Simulation summary

| Formula | Space group | Case | Functional | Remark | Result |
|---|---|---|---|---|---|
| complex of Y_W and a nearby H adatom in unsupported monolayer 2H-WS2 | - | - | r2SCAN+rVV10 | the same atoms are lower as another defect; such values missed their lab check | donor level (0/+1) above Ev -0.11 eV; donor level (0/+1) below Ec 2.08 eV; absolute (+1/0) transition level (vacuum level = 0) -6.06 eV; acceptor level (−1/0) above Ev 0.86 eV; acceptor level (−1/0) below Ec 1.11 eV; absolute (0/-1) transition level (vacuum level = 0) -5.09 eV |
| rebonded SB-stepped Si(001)-2×1 surface (otherwise bare) | - | reaction PH2* → PH* + H* (decomposition of an adsorbed fragment; the group's H moves to a surface Si atom that is three or more bonds from its site, and its P atom bonds to a surface Si atom that is bonded to its site) at two neighbouring rebonded atoms at a step's foot (Si-PH2 and Si-H), 4.73 nm² cell | RPBE//r2SCAN+rVV10 | r2SCAN+rVV10 missed its lab check on barriers; a bare dimer is flat rather than buckled in some state; a spin crossing wasn't calculated; its electronic state is in doubt; the steps were kept buckled, though a level form with spins is lower in some methods | barrier height 1.22 eV; barrier for the reverse reaction 1.43 eV |
| orthorhombic antipolar ZrO2 (space group No. 61, Pbca) containing yttrium on 12.5% of its cation sites and charge-balancing oxygen vacancies on 3.12% of its O sites | - | clamped to the polar phase's (001) plane at -2% biaxial strain, in its own lowest orientation, one quasi-random Zr28Y4O62 cell | GGA-PBEsol | not checked against measurements; a more distorted form of the stress-free polar phase is lower | energy relative to the polar orthorhombic Pca2_1 film -44.5 meV per formula unit |
| the reaction N2H4* → 2 NH2* on Ru(10-15) precovered with 2.2 tmm per nm² | - | 1.35 nm² cell, tmm: trimethylenemethane | harmonic transition-state theory on optB88-vdW//rev-vdW-DF2 | the same calculation in rev-vdW-DF2 missed its lab check on clean surfaces' barriers; the layer rearranges into a lower form than its reference; the layer has a lower arrangement that the search missed; counts from the reactant's rearranged layer; the search may have missed a lower arrangement of the layer | log₁₀ of the forward rate constant kf (s⁻¹) at 200 °C 9.1; log₁₀ of the forward rate constant kf (s⁻¹) at 300 °C 9.9; log₁₀ of the forward rate constant kf (s⁻¹) at 400 °C 10.4 |
| zinc-blende InP | F-43m | C on P's site next to C on P's site, charge +2, atom: C with 1 C at 1.26 Å and 1 In at 2.32 Å, part of the defect | r2SCAN ΔSCF | such values missed their lab check; one k-point can split like atoms by about 0.3 eV | C 1s core-level binding energy shift relative to substitutional C on the P site in charge state -1 2.26 eV; initial-state C 1s binding-energy shift with respect to the C_P defect with charge -1 1.50 eV; core-hole screening contribution to the C 1s binding-energy shift with respect to substitutional C_P with charge -1 0.76 eV |
| zinc-blende GaP | F-43m | Pd on Ga's site, in its lowest form at each charge | r²SCAN | the spin is unsure; not checked against measurements | defect relaxation volume for q = 0 -0.6 Å³; rate of change of formation energy with (001) in-plane biaxial tensile strain at charge 0 4 meV/%; dE_f/dε (uniaxial stress ∥ [110], tensile ε > 0, q = 0) 2 meV/% |
| (101) surface of α-cristobalite SiO2 with 4.9 Q³ silanols/nm² | - | band of the Si-O stretch of O bonded to Si and Zr (mixed with the Zr-O stretch of O bonded to Si and Zr; one mode per cell) at the reacting site after the step Zr-O-H* + HfCl4 → Zr-O-HfCl3* + HCl (earlier: ZrCl4 binds at O-H and loses Cl as HCl, then H2O replaces the grafted group's Cl with OH, releasing HCl (three times)), 1.6 nm² cell | rev-vdW-DF2 | the product may have lower forms | mean bond distance of the stretching bonds 1.632 Å |
| a-In-Ga-O (cation ratio In:Ga = 1:2) | - | O atom (bonded to 3 Ga; 3.05 Å from the defect) at interstitial H (charge -1; as a hydroxyl; nearest metals Ga at 2.4 Å, Ga at 2.4 Å, Ga at 2.5 Å, In at 2.6 Å and Ga at 3.1 Å) | r²SCAN | such values missed their lab check; a learned potential made the glass; metals trap two of the electrons, and in HSE06 such forms are almost never as stable as charge +1; includes a lasting rearrangement of the glass | ¹⁷O C_Q 5.98 MHz; EFG tensor asymmetry 0.24 |
| 4H-SiC(000-1) with a full H monolayer on the surface C atoms, after 12.2 nm⁻² of the H have been replaced by Cl | - | reaction H(surface) + HCl(g) → Cl(surface) + H2(g), 0.98 nm² cell | HSE06//r2SCAN+rVV10 | r2SCAN+rVV10 missed its lab check on metals; a rebuilt layer, which a real surface needn't reach; on the hexagonally stacked one of this polytype's two terraces | ΔEr averaged over coverage from 0 to this value 1.03 eV; coverage-averaged reaction energy, 9.2 nm⁻² → this coverage 0.39 eV |
| a-In-Ga-O (cation ratio In:Ga = 1:5) | - | O atom (neighbours Ga at 1.85 Å (which has 4 O), Ga at 1.92 Å (5 O), Ga at 1.98 Å (5 O)), defect-free, quenched sample 1, 1 eV broadening, energy scale calibrated to ZnO's measured peak | r2SCAN with a full core hole | such values missed their lab check; a learned potential made the glass | X-ray absorption onset E_onset at the O K edge (0.25 Mb criterion) 532.46 eV; intensity-weighted mean energy of the O K-edge absorption (528–548 eV) 538.99 eV; energy of the 1st of 3 peaks in the oxygen K-edge X-ray absorption spectrum 534.1 eV; energy position of oxygen K-edge XANES peak 2 of 3 538.5 eV; energy of the 3rd of 3 peaks in the O K-edge XAS spectrum 542.8 eV |
| rock-salt ZrN | Fm-3m | In on Zr's site next to a vacancy of Zr, in the lowest form on its migration path | r²SCAN | a rival form or path lies close; not checked against measurements | defect relaxation volume -1.6 Å³ |
| clean Ir(111) | - | band of the Ir-Si stretch of Si bonded to three C and Ir (mixed with the skeletal bend at Si bonded to three C and Ir; one mode per cell) at the reacting site before the step SiMe3* → SiMe2* + Me* (earlier: SiMe3(NMe2) dissociates at its bond to NMe2), 1.0 nm² cell | r2SCAN+rVV10 | - | mean bond distance of the stretching bonds 2.414 Å; Cartesian interatomic force constant along the bond 5.6 eV/Å²; weight of the assigned motion in the band 41 % |
| wurtzite GaN | P63mc | B on Ga's site next to Mn on Ga's site, charge 0, spin 2, about C1 symmetry, nucleus: Ga with 4 N at 1.93 to 1.99 Å, 3.12 Å from the atom with the most spin | DD-PBE0 on HSE06 geometries | the isotropic part lacks core polarization | Fermi contact term for ⁶⁹Ga 12.8 MHz; dipolar hyperfine coupling T(⁶⁹Ga) (A∥ = A_iso + 2T) 1.07 MHz |
| hydroxylated anatase TiO2(001), OH_t density = 4.7 nm⁻² (t = terminal) | - | reaction O-Ti(OMe)3* + H2O → O-Ti(OH)(OMe)2* + MeOH (co-reactant's ligand exchange; following O-H* + Ti(OMe)4 → O-Ti(OMe)3* + MeOH; the grafted Ti is bonded to one O and one OH of the surface), 1.28 nm² cell | rev-vdW-DF2//r2SCAN+rVV10 | not checked against measurements | E_ads before reaction (negative = bound) -0.65 eV; overall reaction energy, from separated reactants to separated products 0.50 eV; E(separated products, best site found) − E(separated reactants) 0.18 eV; energy of the adsorbed products relative to the separated reactants, before desorption 0.05 eV; desorption energy of the volatile product 0.45 eV |
| ordered Hf0.5Zr0.5O2 | Pc | vacant O site adjacent to substitutional Ga on the Hf site (VO–GaHf), polar orthorhombic phase, Hf and Zr in alternate (001) planes, charge 0, spin 1/2, on the O site with 2 Hf and 1 Zr at a mean 2.11 Å, about C1 symmetry, nucleus: O with 2 Zr at 2.09 to 2.21 Å, 1 Hf at 2.19 Å and 1 Ga at 2.27 Å, 2.27 Å from the atom with the most spin | HSE06 | this charge is never the stable one | ¹⁷O principal hyperfine coupling constant (smallest in magnitude) -10.1 MHz; ¹⁷O HFC principal value Aii (second largest in magnitude) -10.2 MHz; principal component of A(¹⁷O) with the largest absolute value -16.7 MHz; core-polarisation term of the isotropic ¹⁷O HFCC 1.45 MHz |
| dissociation of adsorbed HCl into adsorbed Cl and H on Si-terminated CoSi2(111) precovered with 9.9 Cl per nm² | - | 1.12 nm² cell | r2SCAN+rVV10//rev-vdW-DF2 | the same calculation in rev-vdW-DF2 missed its lab check on clean surfaces' barriers; the surface itself rearranges; the layer rearranges into a lower form than its reference; the layer has a lower arrangement that the search missed; counts from the reactant's rearranged layer; may include a further rebuilding of the surface | activation energy (Ea) relative to the adsorbed reactant state 1.18 eV |
| bilayer of SnSSe (S-Sn-Se from the bottom) on SnSSe (Se-Sn-S from the bottom) with its upper layer shifted 5/12 of the cell's long diagonal from AcB BcA stacking | - | sites lettered from the bottom, anions in capitals, AcB CaB is at 1/3 | r2SCAN+rVV10 | not checked against measurements | energy relative to AcB CaB stacking 10.95 meV per unit cell; d_int (distance between the layers' facing atomic planes) 3.084 Å; ΔV (top vacuum − bottom vacuum) -12.0 mV |
| ZrSiO4 | I41/amd | Be on Zr's site | HSE06 | a charge may not be stable | highest thermodynamically stable charge state 3 e |
| amorphous Ga-Zn oxide (Ga:Zn = 1:1) | - | O atom (bonded to 1 Ga and 2 Zn; 3.45 Å from the defect) at interstitial H (charge +1; as a hydroxyl; nearest metals Ga at 2.4 Å, Zn at 2.6 Å, Ga at 3.2 Å, Zn at 3.4 Å and Zn at 3.6 Å) | LAK on r2SCAN geometries | such values missed their lab check; a learned potential made the glass; includes a lasting rearrangement of the glass | ¹⁷O C_Q 4.00 MHz |
| amorphous oxide with a metal composition of In:Ga:Zn = 3:1:1 | - | O atom (bonded to 3 Ga; 3.03 Å from the defect) at an O vacancy holding one H (charge -1; as H on metal; the missing O was bonded to 2 In and 2 Zn; nearest metals Zn at 1.7 Å, Zn at 1.9 Å, In at 2.4 Å, Zn at 2.5 Å and Ga at 3.2 Å) | r²SCAN | such values missed their lab check; a learned potential made the glass; it may ionize in a larger cell; metals trap two of the electrons, and in HSE06 such forms are almost never as stable as charge +1; includes a lasting rearrangement of the glass | ¹⁷O C_Q 6.05 MHz; EFG tensor asymmetry 0.05 |
| reconstructed bare monoclinic HfO2(001) with O then replaced by 2 F at 0.9 per nm² | - | recoil ejection of Hf from the surface, kick along the outward normal to the Hf atom, which has 5 Hf-O and 1 Hf-F bonds to the surface and lies 1.20 Å below the highest atom, 1.06 nm² cell at 0 K, one trajectory after a recoil of 18.36 eV, the departing fragment being the kicked atoms with any ligands that hung on them, less any that have broken away | r2SCAN molecular dynamics | - | total on-site magnetic moment of the departing fragment's atoms at 13.32 fs 0.00 μB; total on-site magnetic moment of the departing fragment's atoms at 24.37 fs 0.00 μB; total on-site magnetic moment of the departing fragment's atoms at 38.99 fs 0.00 μB; total on-site magnetic moment of the departing fragment's atoms at 52.48 fs 0.00 μB; total on-site magnetic moment of the departing fragment's atoms at 70.02 fs 0.00 μB; total on-site magnetic moment of the departing fragment's atoms at 89.62 fs 0.00 μB |
| La-doped polar orthorhombic ZrO2 (Pca2₁) with La on 6.25% of cation sites and charge-compensating vacancies on 1.56% of O sites | - | (001) film at -3% biaxial strain, one quasi-random Zr30La2O63 cell, uniform polarization reversal with oxygen crossing the cation planes, through Pbcm | GGA-PBEsol | the same calculation in r2SCAN+rVV10 missed its lab check; real films switch at far lower fields | intrinsic switching field from the maximum slope of the energy path, forward 18.9 MV/cm; intrinsic coercive field from the maximum slope of the switching path, backward 17.0 MV/cm |
| hexagonal La2O3 | - | substitutional Cu on the La site (CuLa), charge +2, spin 1, about C1 symmetry, nucleus: La with 7 O at 2.33 to 2.78 Å, 2.78 Å from the atom with the most spin, mean of 2 alike | HSE06 | a lower, rearranged state exists | Voronoi atomic spin population ρ -0.004 electrons; p-projected spin magnetization within the atom's PAW sphere -0.001 electrons; d-orbital spin population in the atom's PAW sphere -0.002 electrons |
| SiO2/GaN(1-100) interface | - | Ga atom (bonded to 3 N at 1.99 to 2.02 Å; 0.0 Å from the defect's centre; 0.6 Å into the GaN from the interface) at a Ga dangling bond (backed by three N) (charge 0; spin moment 1 μB; 0.6 Å into the GaN from the interface) in a stack | HSE06 ΔSCF | atoms' shifts narrowly missed their lab check; one small model of the interface; the mean of any spin-split line | Ga 2p CLS vs. the mean BE in the defect-free GaN interior -0.22 eV |